Formula & Symmetry & Functional & Result \\
\hline
Ag$_2$CuBr$_6$ (silver copper bromide) & No. 14 & r2SCAN+rVV10 & calculated band gap 0.00 eV \\
Ca$_2$Rh$_4$CuSb$_3$ (calcium rhodium copper antimonide) & No. 115 & r²SCAN & mean Bader charge (Ca) 1.44 e; mean Bader charge (Rh) -0.78 e; mean Bader charge (Cu) 0.03 e; mean Bader charge (Sb) 0.07 e \\
LiCeNp$_2$Se$_4$ (lithium cerium neptunium selenide) & No. 10 & r²SCAN & magnetisation 0.57 T; spin polarisation at Fermi level 44 % \\
NaAgFeCl$_5$ (sodium silver iron chloride) & No. 15 & r2SCAN+U+rVV10 & volume 25.8 Å³ per atom \\